{"formula": "hexagonal tantalum disilicide", "xc": "PBEsol", "DOS within ~0.2 eV of E_F [states/eV per atom]": 0.360}
{"formula": "hafnium tungsten oxide HfWO5", "sg": "Pmn21", "xc": "PET-MAD-S 1.6 (machine-learned potential)", "atomic volume [Å³ per atom]": 14.2}